{"formula": "the first transition state in the aqueous cleavage of the Hf-N bond of Hf(NH2)3-NHHf(NH2)3 (a cluster model of a nitrogen-rich nitride of Hf) by H3PO4", "case": "3 further explicit waters, etchant at 1 mol/L, a path on which the metal first binds the new group; at this point: Hf-O forms", "xc": "ωB97M-V/SMD//B3LYP-D4", "Wiberg index of the scissile Hf–N bond to the leaving group": 0.87, "intrinsic atomic orbital (IAO) charge on the Hf center [e]": 1.58, "IAO-derived partial atomic charge on the N being displaced [e]": -1.04, "Hf-O Wiberg bond order (forming bond)": 0.04}
{"formula": "amorphous mixed oxide of indium, gallium and zinc in the atomic proportions 3:1:1", "case": "In atom (bonded to 6 O; 3.61 Å from the defect) at interstitial H (charge -1; as H on metal; nearest metals In at 1.8 Å, Ga at 1.8 Å, In at 3.1 Å, Ga at 3.1 Å and In at 3.4 Å)", "xc": "DFT (r2SCAN)", "remark": "such values missed their lab check, which had only other elements; a learned potential made the glass; usually not the lowest form at this charge", "¹¹⁵In nuclear quadrupole coupling constant (C_Q) [MHz]": -145, "electric-field-gradient (EFG) asymmetry η": 0.34}
{"formula": "diamond cubic silicon", "sg": "Fd-3m", "case": "pair made of carbon at a substitutional site and a cobalt interstitial, charge 0, spin 1/2, about C2v symmetry, nucleus: Co with 9 Si at 2.34 to 2.66 Å, part of the defect and with the most spin", "xc": "DD-PBE0 on HSE06 geometries", "remark": "transition-metal guests' couplings missed their lab check; the orbital term is left out, and may be large", "A_iso(⁵⁹Co) [MHz]": -158, "anisotropic ⁵⁹Co hyperfine parameter b (A∥ = a + 2b) [MHz]": -128}
{"formula": "H adsorbed on clean Ru(0001), coverage 11.9 nm⁻²", "case": "0.76 nm² cell", "xc": "r2SCAN+rVV10", "average Bader charge of added H at an fcc hollow site, bonded to 3 Ru [e]": -0.27, "mean bond length d_H–Ru of an fcc-site H adatom bonded to 3 Ru [angstrom]": 1.880}
{"formula": "amorphous SiO2 with 4.1 OH/nm²", "case": "band of the Si-O stretch of OH bonded to Si (mixed with the motion of the slab's own bonds; the 3rd highest in wavenumber of 3 such; 2 modes per cell) at the reacting site after the step O-SiHCl2* + H2O → O-SiHCl(OH)* + HCl (earlier: SiHCl3 binds at O-H and loses Cl as HCl), 1.5 nm² cell", "xc": "r2SCAN+rVV10", "remark": "not checked against measurements; one small patch, and a learned potential made the glass; the product may have lower forms", "integrated IR absorption intensity per cell, polarised along the surface normal [km/mol]": 16}
{"formula": "gas-phase dissociative electron attachment e⁻ + SnH3(NEt2) → SnH2(NEt2) + H⁻", "xc": "B2GP-PLYP-D3(BJ)//ωB97X-D3(BJ)", "remark": "not checked against measurements", "thermochemical reaction threshold ΔE(0 K) [eV]": 2.41}
{"formula": "amorphous mixed oxide of indium, gallium and zinc in the atomic proportions 1:1:2", "case": "O atom (bonded to 1 In and 3 Zn; to 4 Zn without the defect; 2.20 Å from the defect) at an O vacancy (charge +2; the missing O was bonded to 2 In and 2 Zn; nearest metals Zn at 2.1 Å, In at 2.1 Å, In at 2.5 Å, Zn at 2.7 Å and Zn at 3.3 Å)", "xc": "LAK on r2SCAN geometries", "remark": "such values missed their lab check; a learned potential made the glass", "oxygen-17 quadrupolar coupling C_Q [MHz]": 3.76}
{"formula": "gas-phase reaction GaCpCl2 → GaCpCl + Cl", "xc": "a collision-limit estimate on CCSD(T)//PBE0-D3(BJ)", "remark": "not checked against measurements", "log10 of the upper limit to the high-pressure-limit rate constant (s⁻¹) at 200 °C": -27.1, "log10 of the upper limit to the high-pressure-limit rate constant (s⁻¹) at 300 °C": -19.3, "log10 of the upper limit to the high-pressure-limit rate constant (s⁻¹) at 400 °C": -13.9}
{"formula": "single gas-phase pair of neutral Be and Ni atoms", "case": "lowest electronic state found, head-on collision, by centre-of-mass energy", "xc": "scalar-relativistic MP2", "remark": "not checked against measurements; far from CCSD(T), as second order isn't enough", "r_min(E = 1 eV) [angstrom]": 1.249, "r_min(E = 3 eV) [angstrom]": 1.182, "r_min(E = 10 eV) [angstrom]": 1.038}
{"formula": "SiMe2Cl2 adsorbed on amorphous HfO2 with 6.7 OH per nm²", "case": "coverage 0.84 per nm², intact", "xc": "r2SCAN+rVV10", "remark": "not checked against measurements; one small patch, and a learned potential made the glass; at best metastable, as a reacted form is lower in r2SCAN+rVV10; a bond of the surface opens", "binding energy to the surface (negative if bound) [eV]": -0.99}
{"formula": "F-terminated α-Al2O3(0001) (15.3 F/nm²)", "case": "ligand transfer F* + TiCl4 → Cl* + TiFCl3, which hands Cl to a top Al atom (originally bonded to 3 O and 3 F), 1.37 nm² cell", "xc": "ωB97M-V//r2SCAN+rVV10", "remark": "r2SCAN+rVV10 missed its lab check on barriers; a surface atom is also pulled from its site; the product has a lower form", "maximum energy climb along the path through desorption, from any state to a later one [eV]": 3.16}
{"formula": "amorphous InGaZnO4 with 6.9 OH per nm²", "case": "I atom (bonded to Si; accepting 2 H bonds from O) of intact adsorbed SiH2I2, coverage 0.86 per nm²", "xc": "r2SCAN+rVV10", "remark": "one small patch, and a learned potential made the glass; the surface is metastable, as it has a lower form; at best metastable, as a reacted form is lower", "d(I–Si) [angstrom]": 2.69, "minimum H···A hydrogen-bond distance with this atom as acceptor A and O as donor [angstrom]": 2.81, "perpendicular height above the outermost heavy atom of the adsorbate-free substrate [angstrom]": 1.4}
{"formula": "amorphous mixed oxide of indium, gallium and zinc in the atomic proportions 1:4:1", "case": "Ga atom (bonded to 4 O; to 5 O without the defect; 3.40 Å from the defect) at an O vacancy (charge 0; the missing O was bonded to 1 In and 2 Ga; nearest metals Ga at 1.3 Å, Ga at 1.6 Å, In at 2.2 Å, In at 3.4 Å and Ga at 3.4 Å)", "xc": "HSE06 on r2SCAN geometries", "remark": "such values missed their lab check; a learned potential made the glass", "C_Q (e²qQ/h) of ⁷¹Ga [MHz]": 14.4}
{"formula": "non-crystalline SiCN hydrogenated to 39 at.% H (cell formula Si36N22C28H54)", "case": "one He atom", "xc": "transition-state theory on rev-vdW-DF2 on r2SCAN+rVV10 geometries", "remark": "not checked against measurements; the glass is a bond-switching model; uncertain by an order of magnitude or more; a real film may be far more permeable", "dilute-gas permeability at 25 °C (log10 of the value in mol/(m s Pa), median of 5 cells)": -15.4, "dilute-gas permeability at 200 °C (log10 of the value in mol/(m s Pa), median of 5 cells)": -14.4, "dilute-gas permeability at 400 °C (log10 of the value in mol/(m s Pa), median of 5 cells)": -13.9}
{"formula": "Ge–Si bond cleavage in Ge(SiH3)(OH)2-SiH3 (SiGe cluster model) by HF2⁻ and NH4⁺ in aqueous solution", "case": "3 further explicit waters, etchant at 1 mol/L, its parts already together, associative path", "xc": "PBE0-D3(BJ)/SMD//B3LYP-D4", "remark": "this method missed its lab check", "reactant-complex free energy at 25 °C, referenced to the free reactants [kJ/mol]": 10.0, "activation free energy from the separated reactants to the first transition state (Ge–F bond formation) at 25 °C [kJ/mol]": 46.8, "free-energy difference at 25 °C (first intermediate, an adduct, minus separated reactants) [kJ/mol]": 32.8, "Gibbs free energy of TS2 (Ge–Si bond cleavage) relative to the separated reactants at 25 °C [kJ/mol]": 130.0, "G_rel of intermediate 2 after bond scission and attachment of a new group to the center (25 °C, reference: separated reactants) [kJ/mol]": 128.6, "ΔG(TS3, H transfer) vs. separated reactants at 25 °C [kJ/mol]": 127.3}
{"formula": "OH-covered wurtzite CoO(0001) (5.7 bridging OH/nm²) as a model for the native oxide on Co", "case": "bis(cyclopentadienyl)ruthenium adsorbed, 1.40 nm² cell", "xc": "HSE06-D3(BJ)//r2SCAN+rVV10", "remark": "not checked against measurements", "adsorption energy of the intact molecule, negative when bound [eV]": -0.77}
{"formula": "clean Mo(110) surface", "case": "bis(ethylcyclopentadienyl)ruthenium adsorbed on a full inhibitor layer of acetic acid (bound by AcOH → C2H3O* + O* + ½ H2; 3.9 per nm²), less one molecule per cell,, 1.54 nm² cell", "xc": "r2SCAN+rVV10", "nearest-neighbor distance from the molecule's H to surface Mo [angstrom]": 3.04, "precursor Ru height above the top non-hydrogen atom of the undisturbed layer [angstrom]": 2.4, "adsorbate net charge from Bader analysis [e]": 0.00}
{"formula": "heavily molybdenum-doped ZnO (P63mc, 6.25% of the zinc replaced, 2.6×10²¹ dopant atoms/cm³)", "case": "periodic array of neutral dopants, at the undoped r2SCAN lattice, no spin-orbit coupling", "xc": "LAK on r2SCAN geometries", "remark": "not checked against measurements", "total magnetic moment per dopant [Bohr magnetons]": 3.02, "local magnetic moment of Mo [Bohr magnetons]": 2.40, "contribution of Mo's neighbours to the magnetic moment [Bohr magnetons]": 0.21}
{"formula": "CsCl-type nickel monoaluminide", "case": "germanium substitutional on nickel", "xc": "RPBE", "remark": "not checked against measurements", "isotropic elastic dipole (positive for lattice expansion) [eV]": 7.7}
{"formula": "surface reaction BC(ads) → B(ads) + C(ads) on Ir(111)", "xc": "r2SCAN+rVV10//rev-vdW-DF2", "remark": "not checked against measurements", "reaction energy E_rxn, non-interacting separate adsorbates [eV]": -0.47}
{"formula": "amorphous In-Zn mixed oxide with a molar In-to-Zn ratio of 5:1", "case": "In atom (bonded to 5 O; 3.15 Å from the defect) at an O vacancy holding one H (charge -1; as H on metal; the missing O was bonded to 3 In; nearest metals In at 1.9 Å, In at 2.0 Å, In at 2.4 Å, In at 2.7 Å and Zn at 4.0 Å)", "xc": "DFT (r2SCAN)", "remark": "such values missed their lab check, which had only other elements; a learned potential made the glass; the structure isn't a minimum in HSE06; it may ionize in a larger cell; metals trap two of the electrons, and in HSE06 such forms are almost never as stable as charge +1", "¹¹⁵In nuclear quadrupole coupling constant (C_Q) [MHz]": 316, "electric-field-gradient (EFG) asymmetry η": 0.82}
{"formula": "MAX-phase Ti2GeC", "xc": "r2SCAN + Boltzmann transport with electron-phonon scattering", "remark": "this method missed its lab check", "electron-phonon resistivity at 295 K along [100] [μΩ cm]": 17.0, "electrical resistivity due to phonon scattering at 295 K, current along c [μΩ cm]": 22.6, "electron-phonon resistivity ρ_e-ph at 295 K (inverse of the orientationally averaged conductivity) [μΩ cm]": 18.5, "phonon-limited electron mean free path at 295 K, calculated as ρλ divided by the phonon-limited resistivity [nm]": 6.75}
{"formula": "lone Cu adatom on an Ir-doped Cu(100) surface (1/4 of top-layer sites substituted)", "xc": "r2SCAN+rVV10", "remark": "not checked against measurements; the adatom is partly embedded, or the surface buckles under it; the added element's arrangement is assumed", "minimum activation energy for surface diffusion by hopping [eV]": 0.474}
{"formula": "an O vacancy with added 2 F near the interface of amorphous HfO2 on amorphous In3GaZn2O8", "case": "0.5 Å into the amorphous In3GaZn2O8 from interface 1", "xc": "DFT (r2SCAN)", "remark": "one site in one model; a lower structure may be missing; not checked against measurements", "dissociation energy into 2 separate interstitial F atoms 5.4 Å into amorphous In3GaZn2O8 (positive if bound), Fermi level at the valence band maximum of amorphous In3GaZn2O8 [eV]": 3.13, "binding energy (positive if bound) relative to 2 separate atoms of interstitial F 5.4 Å into the amorphous In3GaZn2O8, Fermi level at mid-gap of amorphous In3GaZn2O8 [eV]": 4.74}